formula  space group  system  theory  remark  result
Co3Pd  Imm2, orthorhombic  -  MACE-MPA-0 (machine-learned potential)  -  bulk modulus 187 GPa
SnF2O3S2  P3121, trigonal  -  r2SCAN+D3(BJ)  -  calculated band gap 0.40 eV
YSc2AlN4  C2/m, monoclinic  -1% (010) biaxial strain  r²SCAN  -  mean electron mass 0.31 m_e
Hg4Zn2SeTe5  Cm, monoclinic  -  PET-MAD-S 1.6 (machine-learned potential)  -  volume 32.0 Å³/atom
Cd2Hg2ZnSe5  I-4m2, tetragonal  -2% uniaxial strain parallel to [001]  PET-OMAD-S (machine-learned potential)  -  energy relative to the unstrained cell 0.877 meV/atom; uniaxial stress, positive in tension -0.502 GPa
In5P4Sb  R3m  -  PET-OMat-S (machine-learned potential)  -  bulk modulus 51 GPa
BaCaMn4Bi4  Pm, monoclinic  -  HSE06  not the ground state  net moment 1.68 μB/atom
HfTiSnS6  P3m1, trigonal  -  LDA  doubtful: it includes the strain energy of another functional's geometry  energy of formation -1.20 eV/atom